alpha-quartz SiO2 (P3221), As on Si's site next to interstitial F, charge -1, spin 1/2, about C1 symmetry, nucleus: O with 1 Si at 1.59 Å and 1 As at 1.85 Å, 1.85 Å from the atom with the most spin by hybrid DFT (HSE06) (remark: this charge is never the stable one) → isotropic ¹⁷O hyperfine coupling a -75.8 MHz, axial ¹⁷O hyperfine coupling b (A∥ = a + 2b) -27.2 MHz, net spin on the atom (in its Voronoi cell) 0.157 electrons, net s spin on the atom (in its PAW sphere) 0.009 electrons, net p spin on the atom (in its PAW sphere) 0.130 electrons
monoclinic hafnium(IV) oxide, Hf-site Ni (NiHf), charge 0, spin 1, about C1 symmetry, nucleus: O with 3 Hf at 2.03 to 2.16 Å, 4.5 Å from the atom with the most spin by hybrid DFT (HSE06) (remark: the ground state is unsure) → isotropic ¹⁷O hyperfine coupling a -2.81 MHz, axial ¹⁷O hyperfine coupling b (A∥ = a + 2b) -2.85 MHz, quadrupole coupling eQVzz/h of ¹⁷O -1.04 MHz, field-gradient asymmetry η 0.69, net spin on the atom (in its Voronoi cell) 0.030 electrons, net s spin on the atom (in its PAW sphere) 0.001 electrons
alpha-Al2O3 (R-3c), interstitial O next to interstitial O, charge +1, spin 1/2, about C1 symmetry, nucleus: O with 1 O at 1.39 Å and 2 Al at 1.80 to 1.83 Å, part of the defect, 2.14 Å from the atom with the most spin by PBEsol on HSE06 geometries → isotropic ¹⁷O hyperfine coupling a -5.25 MHz, axial ¹⁷O hyperfine coupling b (A∥ = a + 2b) -14.3 MHz, quadrupole coupling eQVzz/h of ¹⁷O -16.1 MHz, net spin on the atom (in its Voronoi cell) 0.080 electrons